DFT results

LAK gives Hf2PtNiSi2 [No. 160] a hole mass (harmonic mean over directions) of 0.582 m_e.
OFR2 gives a sheet of InS [R-3m] (3 layers) a hole mass (harmonic mean over directions) of 7.425 m_e.
vdW-DF2 predicts that strontium metavanadate (SrV2O6) [No. 15] (remark: doubtful) has a hole mass (harmonic mean over directions) of 4.542 m_e.
HSE06 predicts that Ba2CN2BrCl [No. 1] (remark: doubtful) has a hole mass (harmonic mean over directions) of 7.104 m_e.
r2SCAN+D3(BJ) gives ScBi4SbTe9 [No. 8] a hole mass (harmonic mean over directions) of 0.332 m_e.
vdW-DF3-opt1 gives a sheet of Mo3S3SeTe2 [No. 8] (2 layers) a hole mass (harmonic mean over directions) of 2.649 m_e.
PBEsol predicts that AcZnPO [No. 129] has a hole mass (harmonic mean over directions) of 0.359 m_e, a shear modulus (Hill average) of 44.17 GPa, a Young's modulus (Hill average) of 111.2 GPa, an elastic constant C11 of 164.1 GPa and an elastic constant C12 of 42.48 GPa.
r2SCAN+D3(BJ) gives ordered ZnSn0.5Ge0.5S3 [No. 146] a hole mass (harmonic mean over directions) of 0.506 m_e and an energy of mixing from ZnGeS3 and ZnSnS3 in the R-3 structure of 6.880 meV/atom.
r²SCAN predicts that Ba2CaB2Se2S4 [P-1] has a hole mass (harmonic mean over directions) of 0.676 m_e and an energy of mixing from Ba2CaB2S6 and Ba2CaB2Se6 in the C2/m structure of 4.817 meV/atom.
r²SCAN predicts that AgHg2InS4 [No. 121] (remark: doubtful: the gap is so narrow that the bands may be inverted) has a hole mass (harmonic mean over directions) of 0.123 m_e.
rVV10 gives TeAsI [No. 11] a hole mass (harmonic mean over directions) of 0.484 m_e, a shear modulus (Hill average) of 10.98 GPa, a Young's modulus (Hill average) of 28.51 GPa and a Poisson's ratio (Hill average) of 0.299.
SG4 gives Cs2CuBrCl6 [No. 139] (remark: doubtful) a hole mass (harmonic mean over directions) of 0.632 m_e.